Simulation summary

According to N12, the (10-11) Sr6Rh2Ag surface [P-31m] (9.5 Å film) has a calculated electronic band gap of 0.00 eV. According to r2SCAN, As substituting for Se (site 2 of 2) in ordered PbS0.25Se0.75 [P4/mmm] (1 in 12) has a calculated widest DOS gap near the Fermi level EF of 0.321 eV and a calculated ε(lowest unoccupied) − ε(highest occupied) of 0.000 eV. At the GW (G₀W₀@PBE) level, Y substituting for In (site 1 of 2) in In2GaAl5N8 [Cm] (1 in 4) shows a calculated widest DOS gap near the Fermi level EF of 3.197 eV and a calculated ε(lowest unoccupied) − ε(highest occupied) of 3.197 eV. According to PBEsol, Pd3Ag8 [C2/m] has a formation enthalpy of -0.05 eV/atom. At the PBEsol+D3(BJ) level, the (010) surface of LaAuS2 [C2/m] (6.9 Å film) shows a calculated electronic band gap of 1.26 eV. According to r²SCAN+rVV10, Hf4GaGeC2 [P-6m2] has an electronic density of states near the Fermi level (within about 0.2 eV) of 0.321 states/eV per atom. According to HISS, Pt substituting for Pd in PdTe2 (palladium ditelluride) [P-3m1] (1 in 9) has an electronic density of states near the Fermi level (within about 0.4 eV) of 0.325 states/eV per atom. According to r²SCAN+D3(BJ), HgP2 [P-3m1] has a lattice parameter along the a axis of 3.259 Å and a unit-cell parameter c of 7.440 Å. At the r2SCAN level, ordered IrIn0.2Al0.8 [P4/mmm] shows an electronic density of states near the Fermi level (within about 0.2 eV) of 0.232 states/eV per atom. According to PBEsol, PtNi3Al4 [I4/mmm] has a lowest ω_opt(Γ) (< 0 if imaginary) of 103.0 cm^-1. According to PBEsol, SrCaCuSb [I-4m2] has a Debye temperature (elastic) of 244.2 K. At the HISS level, the (110) V2MoAu surface [P4/mmm] (8.8 Å film) shows a workfunction of 4.51 eV. At the r2SCAN level, Ba2MgAg7 [P-4m2] shows an electronic density of states near the Fermi level (within about 0.4 eV) of 0.391 states/eV per atom. At the PBEsol level, a neutral missing Rh atom in Rh4ZnGe2 [P4/mmm] (28-atom cell, from the pure elements) shows a defect formation enthalpy ΔHf of 1.43 eV. According to HISS, the (110) Mo2RuCu surface [P4mm] (6.7 Å film) has a workfunction of 5.05 eV. At the HSE06 level, Mn substituting for Co (site 2 of 2) in Fe3Co4 [R-3m] (1 in 16) shows an electronic density of states near the Fermi level (within about 0.4 eV) of 0.238 states/eV per atom, a spin polarization near EF of -14.41 %, a net magnetic moment of the simulation cell (spin only) of 68.88 μ_B and a max. atomic spin moment ms of 3.861 μ_B. According to r2SCAN, Pt substituting for Rh (site 2 of 3) in Mg4FeRh5 [P4/mmm] (5% Pt) has a spin polarization near EF of -3.32 %, a net magnetic moment of the simulation cell (spin only) of 18.34 μ_B and a max. atomic spin moment ms of 3.416 μ_B. According to r²SCAN+SOC, the (101) Ir3Si surface [I4/mcm] (6.6 Å film) has a workfunction of 5.11 eV. At the HSE06 level, ordered Cd0.5Zn0.5Te [P3m1] shows a calculated electronic band gap of 1.62 eV. According to r²SCAN+SOC, a neutral missing Sb atom in Sc10In3Sb3 [P-62m] (32-atom cell) has an electronic density of states near the Fermi level (within about 0.4 eV) of 0.810 states/eV per atom. According to PBEsol, Se substituting for Bi in rhombohedral double perovskite Ba2BiTaO6 (1 in 4) has a lattice parameter along the a axis of 6.116 Å, a unit-cell parameter c of 14.45 Å, an average distance from the dopant site to its 6 nearest neighbors of 2.255 Å and a volume change per atom of 0.509 %. According to HSE06, the (110) Y4Au5In surface [P4/mmm] (7.5 Å film) (remark: doubtful) has an electronic density of states near the Fermi level (within about 0.2 eV) of 0.527 states/eV per atom. According to r2SCAN, the (010) surface of R-Nb2O5 [C2/m] (3.8 Å film) has a CBM depth below vacuum of 3.89 eV. As measured, Nb2O5 (phase not stated) has an electron affinity of 4.25 eV. At the HSE06 level, Zn substituting for Tl in Tl2ReCl6 [Fm-3m] (1 in 8) (remark: not the ground state) shows a net magnetic moment of the simulation cell (spin only) of 11 μ_B and a max. atomic spin moment ms of 2.578 μ_B.